DFT-PBE gives GaAlN2 [P3m1, no. 156] (uniaxial ε_[1-100] = +2%, ε⊥ = 0) a mean NN distance of 1.934 Å, a d_min(Al–first shell) of 1.915 Å and a longest Al bond length in the first coordination shell of 1.945 Å.
DFT-PBE predicts that Sr4PdPb [Pmn21, no. 31] (uniaxial ε_[010] = -3.6%, ε⊥ = 0) has a mean NN distance of 3.213 Å, a d_min(Pb–first shell) of 3.370 Å and a longest Pb bond length in the first coordination shell of 3.851 Å.
DFT-PBE predicts that WZr2TiSi4 [Pm, no. 6] (fixed HfZr2TiSi4 cell) has a mean NN distance of 2.575 Å and an average distance from the W site to its 7 nearest neighbors of 2.684 Å.
DFT-PBE predicts that Mg3CdTe4 [P-43m, no. 215] (applied [001]–[110] shear of +3.38%) has a mean NN distance of 2.814 Å, a d_min(Cd–first shell) of 2.859 Å and a longest Cd bond length in the first coordination shell of 2.878 Å.
DFT-PBEsol gives NiAl2 [P-3m1, no. 164] (uniaxial ε_[0001] = -2.4%, ε⊥ = 0) a mean NN distance of 2.426 Å, a d_min(Al–first shell) of 2.426 Å and a longest Al bond length in the first coordination shell of 2.426 Å.
DFT-PBEsol predicts that double perovskite Cs2AgInBr6 (fixed Cs2AgBiBr6 cell) has a mean NN distance of 2.991 Å and an average distance from the In site to its 6 nearest neighbors of 2.734 Å.
DFT-PBE predicts that K2AuF4 [C2/m, no. 12] (remark: doubtful) has a mean NN distance of 2.350 Å, a c of 6.613 Å and an average distance from the Au site to its 2 nearest neighbors of 2.017 Å.
DFT-PBEsol gives LaTiAl4 [P6/mmm, no. 191] (uniaxial ε_[11-20] = +4.5%, ε⊥ = 0) a mean NN distance of 2.760 Å, a d_min(Al–first shell) of 2.595 Å and a longest Al bond length in the first coordination shell of 3.330 Å.
DFT-PBEsol predicts that In2TeS [Ima2, no. 46] ((001) plane strained biaxially by +2.4%, remaining dimensions unchanged) has a mean NN distance of 2.812 Å, a d_min(Te–first shell) of 2.830 Å and a longest Te bond length in the first coordination shell of 2.830 Å.
DFT-PBE predicts that a two-dimensional (2D) nanosheet of BiSc3Se2Te4 has a mean NN distance of 2.839 Å, a separation of the outermost nuclei along the surface normal of 6.917 Å, a lattice constant a of 4.087 Å, a cell parameter along the b axis of 7.190 Å and an average distance from the Sc site to its 6 nearest neighbors of 2.877 Å.
DFT-r2SCAN predicts that Ca4HfN4 [P-1] (+2% biaxial strain in the (100) plane, other dimensions held) has a mean NN distance of 2.244 Å, a d_min(N–first shell) of 2.063 Å and a longest N bond length in the first coordination shell of 2.091 Å.
DFT-PBE gives Ag2AuSn [Fm-3m, no. 225] (fixed Ag2NiSn cell) a mean NN distance of 2.822 Å and an average distance from the Au site to its 8 nearest neighbors of 2.822 Å.
DFT-PBE gives Mn3Ge [Pm-3m, no. 221] (fixed Ni3Ge cell) a mean NN distance of 2.530 Å and an average distance from the Mn site to its 12 nearest neighbors of 2.530 Å.
DFT-r2SCAN gives CoPdNi2Si8 [Cm, no. 8] ((001) plane strained biaxially by +1.6%, remaining dimensions unchanged) a mean NN distance of 2.341 Å, a d_min(Pd–first shell) of 2.458 Å and a longest Pd bond length in the first coordination shell of 2.519 Å.
PBE+D3(BJ) gives Bi6TeSe5 [P3m1, no. 156] ((0001) plane strained biaxially by -1.5%, remaining dimensions unchanged) a mean NN distance of 2.936 Å, a d_min(Bi–first shell) of 2.859 Å and a longest Bi bond length in the first coordination shell of 3.356 Å.
rev-vdW-DF2 predicts that AlB3N3As [Imm2, no. 44] (fixed AlB3N3P cell) has a mean NN distance of 1.545 Å and an average distance from the As site to its 3 nearest neighbors of 1.927 Å.